Computed values

compound, symmetry, case, functional, remark, result
Sc3AuO6, No. 2, -, DFT-LDA, doubtful: it includes the strain energy of another functional's geometry, energy of formation -3.07 eV per atom
MgHg3Zn2S6, Cm, "neutral S vacancy (next to 3 Hg and 1 Mg), 36-atom cell, from the pure elements", DFT (r2SCAN), -, defect formation energy 1.68 eV